Q: What does DFT-r2SCAN give for B$_{\mathrm{i}}$ diffusion in MoSi$_{2}$ in I4/mmm, tetragonal (B adjacent to 4 Si and 2 Mo at the highest saddle of the three-dimensional diffusion path, with host Si shifted out of lattice positions)?
A: The lower vibrational energy ħω of B perpendicular to the migration path (host atoms fixed) is 53 meV and the vibrational quantum of B for the higher of two modes orthogonal to the reaction coordinate (rigid host) is 84 meV.